Ba2OSe [Pmn2_1, No. 31] was studied in r2SCAN+rVV10, where its bulk over shear modulus equals 2.49, its longitudinal sound speed equals 3.73 km/s, its transverse sound speed equals 1.90 km/s, its mean sound speed equals 2.13 km/s, its Debye temperature equals 208 K and its minimum lattice thermal conductivity equals 0.45 W/(m K). Within DFT (r2SCAN), Bi4Ti3O12 [I4/mmm, No. 139] is found to have a mean electron mass of 0.93 m_e. KAlGe2O6 [C2/c, No. 15] was studied in DFT (r2SCAN), where its electron mass (at 6° from c) equals 0.38 m_e, its electron mass (at 6° from the normal to the bc plane) equals 0.50 m_e and its electron mass (along b) equals 0.51 m_e. Within DFT (r2SCAN), CsPtNpO6 [Imma, No. 74] is found to have a net moment of 0.0 μB/atom. Within DFT (r2SCAN), Ta5Nb2V [Pbam, No. 55] is found to have a states at the Fermi level per eV per atom of its element (Ta 5d) of 1.01, a states at the Fermi level per eV per atom of its element (Nb 4d) of 0.94 and a states at the Fermi level per eV per atom of its element (V 3d) of 0.98. Within DFT (r2SCAN), Mg2PdAg5 [Pbam] is found to have a permittivity at 633 nm (ε1) of -15 and a permittivity at 633 nm (ε2) of 4.5. Within DFT (r2SCAN), Hf2FeAl [P4/mmm, No. 123] is found to have a states at the Fermi level per eV per atom of its element (Hf 5d) of 0.59, a states at the Fermi level per eV per atom of its element (Fe 3d) of 0.42 and a states at the Fermi level per eV per atom of its element (Al 3p) of 0.16. La4Co3FeO12 [P-1, No. 2] was studied in r2SCAN+U, where its electron density of states mass equals 3.2 m_e, its effective density of conduction states at 300 K equals 1.4e+20 per cm³, its distance to the next conduction band of its spin equals 0.03 eV, its distance to the conduction bottom of the other spin equals 0.88 eV, its hole mass equals 1.0 m_e and its hole density of states mass equals 1.6 m_e.